At the r²SCAN level, Os on Cu's site at the intrinsic stacking fault on (111) in Cu (Fm-3m) (remark: not checked against measurements) shows a segregation energy at the site closest to the fault plane (negative = bound) of 0.044 eV and an E$_{seg}$ at the most stable site near the fault, negative for binding of -0.018 eV.

At the PBEsol on rescaled r2SCAN geometries (VASP) level, carbon on a gallium site at an antiphase domain boundary lying on (110) in gallium arsenide (GaAs) (F$\bar{4}$3m, #216) (after shear displacement parallel to the boundary plane, starting from the ideal structure, defect charge q = +1) (remark: not checked against measurements; the reference site may not be converged) shows a segregation energy at the site closest to the fault plane (negative = bound) of -0.693 eV.

At the PBEsol on r2SCAN geometries level, substitutional Li solute on the Ru site at a coherent (10$\bar{1}$2) twin boundary in ruthenium (Ru) (P6$_{3}$/mmc, #194) (remark: not checked against measurements; the reference site may not be converged) shows an E$_{seg}$ at the tighter in-plane site of the fault, negative for binding of -0.619 eV.

According to RPBE on r2SCAN geometries, Rh_Au at the (111) intrinsic stacking fault in gold (Au) (Fm$\bar{3}$m, #225) (remark: not checked against measurements) has a segregation energy at the site closest to the fault plane (negative = bound) of 0.082 eV and an E$_{seg}$ at the most stable site near the fault, negative for binding of 0.007 eV.